Simulation summary

1. CdTm2S4 thiospinel: r2SCAN+D4 (remark: 4f moments left out) magnetization M 0.00 μ_B/atom
2. Ru5Ta (space group P-62m): r2SCAN magnetization M 0.00 μ_B/atom
3. NiNb3S6 (space group P6322): r2SCAN magnetization M 0.00 μ_B/atom
4. CaAl2Se4 (space group Cccm): r2SCAN+rVV10 magnetization M 0.00 μ_B/atom
5. scandium sulfate (space group R-3): r2SCAN magnetization M 0.00 μ_B/atom
6. matlockite-type bismuth chloride oxide: rev-vdW-DF2 magnetization M 0.00 μ_B/atom
7. Ca2Ge3O8 (space group C2/m): r2SCAN+U magnetization M 0.00 μ_B/atom
8. cubic PtBaAs: r2SCAN+rVV10 magnetization M 0.00 μ_B/atom